DFT results

r2SCAN+rVV10 gives the etch step *Zn + *OH + HCl(g) → *Zn-Cl + H2O(g) (HCl turning OH into H2O) on hydroxylated wurtzite ZnO(0001), with 5.6 bridging OH per nm² (1.08 nm^2 surface supercell) (remark: not checked against measurements; the polar slab has an unscreened field) a reaction energy ΔE = E(separated products) − E(separated reactants) of -1.06 eV, a minimum ΔE_rxn over the sites sampled (separated reactants → separated products) of -1.19 eV, a reaction energy from the separated reactants to the adsorbed products, before desorption of -2.16 eV and an energy change on desorption of the gaseous product of 1.10 eV.
r2SCAN+rVV10 predicts that HNEtMe adsorbed on bare Co(0001) (1.19 intact molecules per nm²) (remark: this method missed its lab check) has an electronic adsorption energy ΔE_ads, exothermic negative of -1.25 eV.